Computed values

TiAl (101)/InBi (001) interface; r2SCAN+rVV10; work of interfacial separation 1.26 J/m2; minimum atom–atom distance between film and substrate 2.74 Å; contact potential difference -0.0498 eV